| Formula | Symmetry | System | Method | Remark | Result |
|---|---|---|---|---|---|
| wurtzite AlN | P6$_{3}$mc, No. 186 | osmium atom occupying an aluminum lattice site, charge -2, spin 3/2, about C3v symmetry, nucleus: N with 4 Al at 1.87 to 1.91 Å, 3.51 Å from the atom with the most spin, mean of 6 alike | r2SCAN on HSE06 geometries | - | quadrupole coupling eQVzz/h of ¹⁴N -0.10 MHz; net spin on the atom (in its Voronoi cell) 0.021 electrons |
| h-BN | P6$_{3}$/mmc, No. 194 | carbon-magnesium pair ($\mathrm{C_{B}}$–$\mathrm{Mg_{B}}$), at the measured lattice, charge +1, spin 1/2, about C1 symmetry, nucleus: N with 3 B at 1.45 to 1.46 Å, 2.41 Å from the atom with the most spin | DD-PBE0 on HSE06 geometries | the sign means little, as η is near 1 | quadrupole coupling eQVzz/h of ¹⁴N 0.26 MHz |